Task: estimate the r²SCAN+rVV10 result for a neutral Cu-on-Fe antisite in FeCuO3 in R-3 (40-atom cell, from the pure elements) (remark: not the ground state).
Answer: formation energy 2.71 eV

Q: What does MS-B86bl give for a neutral nitrogen vacancy (next to 1 Mo, 2 Ti and 3 Zr) in ordered Zr1.5Ti0.5MoN3 in P-1 (36-atom cell, from the pure elements) (remark: doubtful: it includes the strain energy of another functional's geometry)?
A: The formation energy is 3.07 eV.

Task: estimate the PBEsol result for a neutral zinc vacancy in chalcopyrite ZnGeSb2 (32-atom cell, from the pure elements).
Answer: formation energy 1.05 eV

Q: What does PET-OMat-S (machine-learned potential) give for a neutral In vacancy (7-fold site) in Rh3In4 in R-3m (28-atom cell, Rh-rich)?
A: The formation energy is 1.61 eV.

Task: estimate the SOGGA result for a neutral gallium vacancy (site 6 of 6) in Ga6As5Sb in Pm (48-atom cell, from the pure elements) (remark: doubtful: it includes the strain energy of another functional's geometry).
Answer: formation energy 2.60 eV

Q: What does PBEsol give for neutral antisite platinum on the rhodium sublattice in Rh2Pt in I4/mmm (27-atom cell, Pt-rich)?
A: The formation energy is -0.02 eV.

Task: estimate the PBEsol result for neutral antisite palladium on the manganese sublattice in MnPd3 in P6_3/mmc (24-atom cell, Pd-rich).
Answer: formation energy -0.01 eV

Task: estimate the r2SCAN result for neutral antisite tungsten on the bromine sublattice in K2WCl4Br2 in I4/m (36-atom cell, from the pure elements).
Answer: formation energy 5.91 eV

Task: estimate the r2SCAN result for neutral antisite rhodium on the scandium sublattice (8-fold site) in Sc3Rh4Cu in R-3m (32-atom cell, from the pure elements).
Answer: formation energy 3.32 eV

Q: What does r2SCAN give for a neutral germanium vacancy (site 2 of 12) in ordered Ge0.75Si0.25 in Cm (64-atom cell, Si-rich) (remark: doubtful)?
A: The formation energy is 2.60 eV.

Q: What does HSE06 give for neutral carbon at an interstitial site in Ca2Mg5As3N2 in I4/mmm (24-atom cell, from the pure elements) (remark: doubtful: it includes the strain energy of another functional's geometry)?
A: The formation energy is 2.03 eV.

Q: What does LDA give for a neutral Cu-on-V antisite (site 3 of 5) in V12CuGe3 in Pmmm (32-atom cell, from the pure elements) (remark: doubtful: it includes the strain energy of another functional's geometry)?
A: The formation energy is 0.60 eV.

Task: estimate the r2SCAN result for a neutral nitrogen vacancy (site 4 of 4) in ordered Y3Sc0.5Al0.5N4 in P2/m (32-atom cell, from the pure elements).
Answer: formation energy 4.02 eV

Q: What does r²SCAN+rVV10+SOC give for a neutral Cd-on-Zn antisite (site 1 of 3) in Cd2HgZn3S6 in Pm (24-atom cell, from the pure elements) (remark: doubtful: it includes the strain energy of another functional's geometry)?
A: The formation energy is 0.39 eV.

Q: What does r²SCAN+D3(BJ) give for a neutral oxygen vacancy (next to 2 Ti and 1 Zr) in ZrTi2GeO8 in C222 (72-atom cell, from the pure elements)?
A: The formation energy is 5.88 eV.

Task: estimate the r²SCAN+rVV10 result for a neutral selenium vacancy (site 2 of 2) in Pt3S2Se2Te2 in Cm (36-atom cell, from the pure elements) (remark: doubtful: it includes the strain energy of another functional's geometry).
Answer: formation energy 1.90 eV

Task: estimate the r2SCAN result for neutral hydrogen at an interstitial site in In5GaN6 in P2 (24-atom cell, from the pure elements).
Answer: formation energy 1.09 eV

Q: What does WC give for a neutral antimony vacancy (site 4 of 5) in ordered Ga0.8Al0.2Sb in Cm (30-atom cell, from the pure elements) (remark: doubtful: it includes the strain energy of another functional's geometry)?
A: The formation energy is 2.62 eV.

Task: estimate the HSE06 result for neutral antisite carbon on the nitrogen sublattice (site 2 of 2) in ordered Hf3.5Ti0.5C3N in Cm (32-atom cell, from the pure elements) (remark: doubtful: it includes the strain energy of another functional's geometry).
Answer: formation energy 1.70 eV

Q: What does r2SCAN give for a neutral tantalum vacancy in Ti3TaC in C2/m (30-atom cell, from the pure elements)?
A: The formation energy is 2.57 eV.

Q: What does HSE06 give for a neutral Bi vacancy (12-fold site) in Ba5Bi2O2 in P4/mmm (36-atom cell, from the pure elements) (remark: doubtful: it includes the strain energy of another functional's geometry)?
A: The formation energy is 3.66 eV.

Q: What does PBEsol give for a neutral O vacancy (next to 1 Ni and 2 Te) in NiTeO4 in Imma (24-atom cell, from the pure elements) (remark: not the ground state)?
A: The formation energy is 2.40 eV.

Q: What does r²SCAN+D4 give for a neutral O interstitial in In6PAs5 in R3 (24-atom cell, from the pure elements)?
A: The formation energy is -1.42 eV.

Q: What does PBEsol give for neutral antisite indium on the phosphorus sublattice (site 1 of 4) in In2GaP3 in Pmm2 (24-atom cell, from the pure elements) (remark: doubtful)?
A: The formation energy is 2.50 eV.